Calculated properties

Formula & Space group & Case & Method & Remark & Result \\
\hline
CsPrS2 & R-3m & - & TASK & - & computed band gap 0.00 eV \\
HfZr2S5Te & P1 & - & r²SCAN+D3(BJ) & - & ΔH_f -1.72 eV per atom \\
thortveitite-type In2Ge2O7 & C2/m & Cu-on-Ge substitution, 1 in every 6 substituted & WC & doubtful: it includes the strain energy of another functional's geometry & substitutional energy 6.19 eV \\
chalcopyrite MgGeAs2 & - & Ga-on-Ge substitution, 1 in every 8 substituted & vdW-DF & doubtful: it includes the strain energy of another functional's geometry & substitutional energy 0.00 eV \\
Sc6RuGa2 & P-62m & - & PET-OMat-S (machine-learned potential) & - & elastic constant C44 44.05 GPa; Voigt-Reuss-Hill Poisson ratio ν_VRH 0.307; longitudinal wave velocity of the polycrystalline aggregate 4.932 km/s; v_t (polycrystal) 2.603 km/s; Debye temperature from elastic wave velocities 314.5 K \\
LaPSe & Pnma & (010) facet, film 11.6 angstroms in thickness & r²SCAN & - & electron work function 4.24 eV \\
La2ZnVO6 & R-3 & - & r²SCAN+D3(BJ) & - & net spin moment 0.10 Bohr magnetons per atom \\
Sc4ZrZn & P4/mmm & - & PET-MAD-S 1.6 (machine-learned potential) & - & bulk modulus K 55 GPa \\
MnAuO3 & P2_1/m & - & HSE & not the ground state & orientationally averaged effective hole mass (harmonic average) 2.421 m0; largest atomic spin magnetic moment 3.466 μ_B \\
KVS2O8 & R-3 & - & HSE & doubtful & computed max. energy gap near E_F 3.349 eV \\
Sc2Pd3Al & P-3m1 & neutral Sc-on-Pd antisite defect (next to 3 Al, 6 Pd and 5 Sc), 48-atom host supercell & GGA-PBEsol & - & electronic DOS in a window of about ±0.4 eV centered on the Fermi energy 0.625 states/eV per atom \\
Ga7P3AsSb3 & Cm & neutral Ga-site vacancy (site 7 of 7), 42-atom host supercell & HSE & - & computed energy of the lowest unoccupied state relative to the highest occupied state 0.000 eV \\
Cr8Ru5 & R-3m & - & SevenNet-l3i5 (machine-learned potential) & - & average volume per atom 13.0 Å³ per atom \\
AgAsO3 & C2/m & - & HISS & - & electron band mass 0.33 m0 \\
CrAlSe3 & Cmc2_1 & - & vdW-DF-cx & doubtful: it includes the strain energy of another functional's geometry & ΔH_f -0.67 eV per atom \\
Al5P2Sb3 & R3m & - & PET-OMat-S+D3(BJ) (machine-learned potential) & - & Hill shear modulus 30.66 GPa; Hill Young's modulus E_H 78.95 GPa; elastic constant C11 106.3 GPa; elastic constant C12 40.47 GPa; elastic constant C13 34.91 GPa; elastic constant C33 125.5 GPa \\
Ti4CoCu3 & P4mm & - & BEEF-vdW & - & electronic DOS in a window of about ±0.4 eV centered on the Fermi energy 0.890 states/eV per atom \\
CoPd5As & P4/mmm & - & EV93 & - & electronic DOS in a window of about ±0.4 eV centered on the Fermi energy 0.661 states/eV per atom; largest atomic spin magnetic moment 2.272 μ_B \\
In5Ga3 & Fmmm & - & r²SCAN-L & - & computed band gap 0.00 eV \\
CaPt3B & P-31m & - & r²SCAN & - & length of lattice vector a 5.561 angstrom; lattice parameter c 5.750 angstrom \\
WO3 & P-42_1m & Pd-on-W substitution, 1 in every 8 substituted & r²SCAN & - & total spin moment m_s of the cell 2 μ_B; largest atomic spin magnetic moment 0.786 μ_B \\
BaSr2Zn & P4mm & - & r²SCAN & - & ΔH_f -0.09 eV per atom \\
Sc2NbSi2 & P4/mbm & - & SevenNet-l3i5 (machine-learned potential) & - & ΔH_f -0.73 eV per atom \\
Hf3Ta2Ga3 & P-31m & neutral Ta-on-Ga antisite defect, 48-atom host supercell & r²SCAN & - & electronic DOS in a window of about ±0.4 eV centered on the Fermi energy 0.507 states/eV per atom \\
Y3MnAl3SiGe & P-6 & - & r²SCAN & doubtful & average volume per atom 19.5 Å³ per atom \\
TaNiTe2 & Pmna & 2D form, layer number N = 1 & PBEsol+DMFT & - & maximum long-time d-shell magnetic moment in the paramagnetic phase 0.047 μ_B; largest instantaneous d-shell magnetic moment 0.981 μ_B; quasiparticle mass renormalization 1.066 \\
RhPt4 & - & thin film exposing the (110) face, ≈9-Å-thick layer, film plane {210} in the underlying cubic frame, outermost Pt exchanged for Co & PBEsol+SOC & - & electronic DOS in a window of about ±0.2 eV centered on the Fermi energy 1.815 states/eV per atom; largest atomic spin magnetic moment 2.072 μ_B; maximum magnitude of the site-projected orbital moment 0.141 μ_B \\
LaSi2TaO8 & I-4 & neutral interstitial Si, 24-atom host supercell & r²SCAN & - & max. displacement of host atoms 0.769 angstrom \\
Mg2GaHg5Te8 & I-42m & far pair & HSE & - & computed max. energy gap near E_F 0.398 eV \\
WRuNi2 & P4/mmm & - & GGA-PBEsol & - & electronic DOS in a window of about ±0.4 eV centered on the Fermi energy 0.753 states/eV per atom; Hill shear modulus 138.3 GPa; Hill Young's modulus E_H 358.6 GPa; elastic constant C11 431.5 GPa; elastic constant C12 264.2 GPa; elastic constant C13 210.4 GPa \\
ScAsO3 & R3m & - & DFT-LDA & - & elastic constant C33 104.1 GPa; elastic constant C44 25.66 GPa; Voigt-Reuss-Hill Poisson ratio ν_VRH 0.348; longitudinal wave velocity of the polycrystalline aggregate 5.996 km/s; v_t (polycrystal) 2.896 km/s; Debye temperature from elastic wave velocities 403.7 K \\
Mn2CoSb & F-43m & (110) surface, 6.3 Å film & PET-OMat-S (machine-learned potential) & - & γ_surf 1.13 J/m^2 \\